Simulation summary

compound, symmetry, system, method, remark, result
zinc-blende GaP, F-43m, "N on P's site next to S on P's site, charge +1, Cs symmetry, local vibrational mode: the 2nd highest of 3", RPBE at r2SCAN's lattice, -, "harmonic wavenumber (64-site cell, one k-point) 473 cm-1"
one F atom on free-standing graphene with a divacancy whose 4 rim atoms are replaced by O, -, at the transition state for passing through, RPBE-D3(0) on r2SCAN+rVV10 geometries, the spin state depends on the k-mesh, net spin moment 0.35 μB
amorphous indium gallium zinc oxide with an atomic ratio of In:Ga:Zn = 2:1:2, -, interstitial H (charge -1; with two electrons trapped on metals), r2SCAN, "not checked against measurements; a learned potential made the glass; without the cell's charged background, about 0.2 eV higher per unit of positive charge; with the core hole its sign may differ; most sites may ionize in a larger cell; some sites aren't minima in HSE06; most sites include a lasting rearrangement of the glass; most sites are probably less stable than at charge +1", "initial-state O 1s binding-energy shift (averaged over the O other than a hydroxyl's within 4 Å of the defect, relative to the same atoms without it, mean over 30 sites) -0.05 eV; initial-state O 1s binding-energy shift (averaged over the O other than a hydroxyl's within 4 Å of the defect, relative to the same atoms without it, lowest of 30 sites) -0.17 eV; initial-state O 1s binding-energy shift (averaged over the O other than a hydroxyl's within 4 Å of the defect, relative to the same atoms without it, highest of 30 sites) 0.24 eV"
α-alumina, -, "Y at the Al position next to an O vacancy (YAl–VO), ground-state configuration in each charge state", DD-r2SCAN, not checked against measurements, transition level above valence band (+2/+1) 4.35 eV; pressure coefficient of the transition level's height above the valence band (+2/+1) -16 meV/GPa; pressure coefficient of the transition level's depth below the conduction band (+2/+1) 67 meV/GPa
Ge vacancy near the SiO2/strained Si0.75Ge0.25(110) interface (in-plane lattice parameter of Si), -, "depth 4.6 Å in Si0.75Ge0.25 from interface 2, 4 Si nearest neighbours", HISS, one site in one model; shallow levels aren't counted; the defect moves or rebonds away from this site, stable charge with the Fermi level at the VBM of Si0.75Ge0.25 1 e; stable charge with the Fermi level at the CBM of Si0.75Ge0.25 -2 e
α-cristobalite SiO2(101) with 4.9 NH2 per nm², -, "etch step (*O)SiF3 + Cl2(g) → *OCl + SiClF3(g) (Cl2 breaking the last Si-O back bond; once the site has reacted with 2 HF), 1.63 nm² slab model", HSE06-D3(BJ)//r2SCAN+rVV10, "the surface is metastable, as it has a lower form", "calculated gap of the thin slab with its surface states (before the step) 6.13 eV; highest occupied level of the slab (before the step, relative to vacuum) -6.96 eV; lowest unoccupied level of the slab (before the step, relative to vacuum) -0.83 eV; calculated gap of the thin slab with its surface states (at the transition state) 3.81 eV; calculated gap of the thin slab with its surface states (after the step, with any gaseous product gone) 5.07 eV; highest occupied level of the slab (after the step, with any gaseous product gone, relative to vacuum) -6.80 eV"
hafnium silicate, I4_1/amd, "F at the O position next to an O vacancy (FO–VO), charge 0, spin 1/2, about Cs symmetry, nucleus: Si with 2 O at 1.69 Å, with the most spin", HSE06, this charge is never the stable one, net spin on the atom (in its Voronoi cell) 0.411 electrons; net s spin on the atom (in its PAW sphere) 0.006 electrons; net p spin on the atom (in its PAW sphere) 0.160 electrons; net d spin on the atom (in its PAW sphere) 0.015 electrons
monoclinic ZrO2, P21/c, "Ge on Zr's site next to Ta on Zr's site, charge 0, spin 1/2, about C1 symmetry, nucleus: Zr with 7 O at 2.05 to 2.28 Å, 3.65 Å from the atom with the most spin", PBEsol on HSE06 geometries, this charge is never the stable one, net spin on the atom (in its Voronoi cell) 0.014 electrons